Calculated properties

[HSE12s] Hf2ZrSiS8 (space group P-42m): computed smallest direct gap = 1.587 eV, median energy of the optical transitions = 5.284 eV
[DFT-HSE06] orthorhombic SrH₂F₄ (space group Fddd, orthorhombic): computed smallest direct gap = 9.662 eV, shear modulus (Hill average) = 16.05 GPa, Young's modulus (Hill average) = 43.27 GPa, Poisson's ratio (Hill average) = 0.348, longitudinal speed of sound in a polycrystal = 4.698 km/s, transverse speed of sound in a polycrystal = 2.269 km/s